| Formula | Symmetry | System | Theory | Remark | Result |
|---|---|---|---|---|---|
| scheelite-type NaO4I | I41/a | +0.5% biaxial strain in the (001) plane | r²SCAN | - | computed band gap E_g 2.47 eV |
| monoclinic Sn₄Pd₂Ni | Cm, no. 8 | -4.5% biaxial strain in the (010) plane | r2SCAN+rVV10 | - | D(E) averaged from about 0.2 eV below to about 0.2 eV above E_F 0.369 states/eV per atom |
| AgAu | R-3m | - | MS-B86bl | - | volume 17.1 Å^3/atom |
| Ru4ZnGa5 | P4/mmm | - | GGA-PBEsol | doubtful | Debye temperature from elastic wave velocities 389.1 K |
| tetragonal LiNi₃ | I4/mmm, no. 139 | - | BEEF-vdW | doubtful: it includes the strain energy of another functional's geometry | ΔE_f 0.01 eV atom⁻¹ |
| Rh3Au | Pm-3m | on the lattice of Pt3Au | GGA-PBEsol | - | lowest q = 0 optical phonon frequency ν_opt (minus sign if imaginary) 108.9 cm-1 |
| trigonal K₂RuCl₆ (potassium hexachlororuthenate(IV)) | P3̄m1, no. 164 | - | SevenNet-l3i5 (machine-learned potential) | doubtful: it relaxed to a cell whose proportions differ from the given one's by over 8%; without LO-TO splitting | top zone-centre optical mode 309 cm-1 |
| monoclinic C₈H₆S₂ | P2₁/c, no. 14 | +2.4% shear strain between [001] and [010] | r2SCAN+D3(BJ) | - | lowest q = 0 optical phonon frequency ν_opt (minus sign if imaginary) 35.78 cm-1 |